DFT-LDA gives GaN (wurtzite), Sr content 8.33% and Si content 8.33% of cation sites (stress-free, one quasi-random Ga40Sr4Si4N48 cell) (remark: the same calculation in r2SCAN+rVV10 missed its lab check) a high-frequency dielectric constant perpendicular to the c axis of 5.85 and an ε∞ (E ∥ c) of 6.04.
transition-state theory on optB88-vdW//r2SCAN+rVV10 predicts that the reaction MoO2Cl2 → MoO2Cl* + Cl* on clean (110) facet of W (1.13 nm² cell, gas at 10 Pa) (remark: r2SCAN+rVV10 missed its lab check on sticking probabilities; an upper limit; no saddle was found) has a log10 of the reactive sticking probability at 250 °C of 0.0.
one-shot HSE06 on r2SCAN+rVV10 orbitals and geometries predicts that a free-standing (001) slab of polar orthorhombic (Pca21) HfO2 with 6 cation layers (polar axis c, bare, faces named by its polarization as cut) (remark: not checked against measurements) has a ΔE_bulk of the parent phase relative to the m-phase (P21/c) of 71.9 meV per cation.
optB88-vdW on rev-vdW-DF2 geometries gives an ordered monolayer of the carboxylic acid C7H6O2 (R-COOH → RCOO* + ½ H2, R = phenyl) on clean Cu(100) single-crystal surface (5.26 molecules per nm², 2 per cell) (remark: not checked against measurements; noisy by about 0.05 eV) a work function Φ of the uncoated substrate of 4.83 eV.
LAK gives interstitial O in a stack of monoclinic HfO2(010) between Mo(110) electrodes with 5.6 more O per nm² (3.8 Å from the electrode's outer plane at interface 1, in the monoclinic HfO2, 9.4×10¹³ per cm²) (remark: one site in one model; the defect moves or rebonds away from this site) an electrons donated by the defect to the electrode (Bader) of -1.00 and a Bader charge on O of -1.37 e.
RPBE + defect scattering theory gives Zr on Mo's site in Mo (Im-3m) a dρ_0/dc (c → 0) of 1.14 μΩ cm per at.%.
transition-state theory on ωB97M-V//r2SCAN+rVV10 gives the reaction Si-H* + SiMe3(NMe2) → Si-SiMe3* + HNMe2 (SiMe3(NMe2) = (dimethylamino)trimethylsilane) on α-cristobalite SiO2(101) surface with 4.9 Si-H groups per nm² (1.63 nm² cell, gas at 10 Pa) (remark: r2SCAN+rVV10 missed its lab check on sticking probabilities; with estimated vibrations) a log10(net TOF / s⁻¹) at 150 °C, without competing reactions of -21.4, a log10(net TOF / s⁻¹) at 250 °C, without competing reactions of -17.8, a log10(net TOF / s⁻¹) at 350 °C, without competing reactions of -15.4 and a log10(net TOF / s⁻¹) at 450 °C, without competing reactions of -13.6.
HSE06 on r2SCAN geometries gives a Ga atom (bonded to 4 O; 3.47 Å from the defect) at interstitial H (charge +1; as a hydroxyl; nearest metals In at 2.7 Å, In at 2.7 Å, In at 2.9 Å, Ga at 2.9 Å and In at 3.0 Å) in amorphous In-Ga oxide (In:Ga = 1:1) (remark: such values missed their lab check; a learned potential made the glass) a ⁷¹Ga QCC (C_Q) of -14.5 MHz.
ωB97X-D3(BJ) predicts that the reactant-side complex in the vapor-phase reaction between Si(OCH3)3(CH2CH2CH3) and Si(OH)2(OSiH3)2 (product Si(OCH3)2(CH2CH2CH3)(OSi(OH)(OSiH3)2), byproduct CH3OH) (singlet; second reactant: a molecular model of a geminal silanol; surface modeled: silica) has a r(H–O) for the bond made in the reaction of 1.81 Å and a Mayer bond order of the H–O bond formed in the reaction of 0.05.
rev-vdW-DF2 gives the reaction SiHCH3* → SiCH3* + H* on Si-terminated ZrSi2(021) (axes c < a < b) (remark: this method missed its lab check) a barrier height from the adsorbed reactant to the transition state of 0.28 eV.
rev-vdW-DF2 gives the reaction Al(CH3CH(CH2)CH3)(EtCp)* → Al(CH3CH(CH2)CH3)* + (EtCp)* on Al/Co-terminated CoAl(110) (remark: this method puts whole depositions too far uphill; the program warned about an electronic state) a reaction energy for separately adsorbed reactants and products of 0.06 eV.
transition-state theory on ωB97M-V//r2SCAN+rVV10 predicts that the reaction OH* + ethanedithiol → C2H5S2* + H2O (ethanedithiol = 1,2-ethanedithiol) on amorphous Al2O3 surface with an OH density of 7.2 nm⁻² (1.11 nm² cell, gas at 10 Pa) (remark: r2SCAN+rVV10 missed its lab check on sticking probabilities; one patch of a glass that a learned potential made; the slab has a lower form) has an Ea(from adsorbed state, 250 °C) in the Arrhenius rate law of 0.58 eV, a log10 of the first-order rate constant for reaction of the adsorbed species, in s⁻¹, at 250 °C of 5.8, a log kb (base 10, backward reaction, s⁻¹) at 250 °C of 9.7 and a log10 of the reactive sticking probability at 250 °C of -3.9.